First-principles data

With r2SCAN+rVV10 shifted to the HSE06 gap, we obtain for C18S2F10 in P-1 a static refractive index n(0) of 1.97, a high-frequency dielectric constant ε∞ of 3.90, an index of refraction at 589 nm of 2.11, a long-wavelength birefringence of 0.802, a birefringence Δn at 589 nm of 0.997 and an Abbe value of 8.0.